substitutional nitrogen (N_O) with additional hydrogen near the a-Al$_{2}$O$_{3}$/a-InGaZnO$_{4}$ heterointerface (2.7 angstroms inside the Al$_{2}$O$_{3}$ (amorphous) from interface 1) was studied in r2SCAN (remark: one site in one model; includes a wider rearrangement of the stack; an unsure charge correction; the passivant doesn't stay bonded at the defect; its depth differs with its charge; not checked against measurements), where its binding energy (positive if bound) relative to interstitial H 5.2 Å into the amorphous Al$_{2}$O$_{3}$, Fermi level at the VBM of amorphous InGaZnO$_{4}$ equals -0.07 eV.